Calculated properties

AM05 run on GeSiO₄ in Cmmm, N_O defect (next to 1 Ge and 2 Si), 12.5% N-doped, +2% (001) epitaxial strain ({001} in tetragonal indexing) finished: total spin magnetic moment of the cell = 0.992 μ_B, largest local magnetic moment (spin contribution) = 0.800 μ_B
DFT (PBE) run on HfZrO₄ in Cmmm, Bi_Zr defect, 1 of 4 replaced (remark: doubtful) finished: total spin magnetic moment of the cell = 0.500 μ_B, largest local magnetic moment (spin contribution) = 0.166 μ_B
TPSS run on andalusite (Al₂SiO₅), Sn_Al defect (5-fold site), 1 of 8 replaced finished: total spin magnetic moment of the cell = 0.944 μ_B, largest local magnetic moment (spin contribution) = 0.346 μ_B
PW91 run on In₄GaP₅ in Cm, Gaᵢ (q = 0) defect, cell size N_atoms = 30 (remark: doubtful) finished: total spin magnetic moment of the cell = 0.095 μ_B, largest local magnetic moment (spin contribution) = 0.008 μ_B